DFT results

R-diniobium pentoxide(311) surface | r²SCAN | E_vac − E_VBM: 8.86 eV; vs observed: Nb2O5 (phase not stated): ionisation energy = 7.79 eV
hexagonal Ag2B2NaPt6Y(10-13) surface [P6/mmm] | r²SCAN | surface formation energy: 1.40 J/m^2